{"formula": "L10 HgPd", "xc": "r2SCAN meta-GGA", "spectral reflectance R(λ) at 450 nm [%]": 51, "spectral reflectance R(λ) at 550 nm [%]": 50, "spectral reflectance R(λ) at 633 nm [%]": 51, "spectral reflectance R(λ) at 650 nm [%]": 53}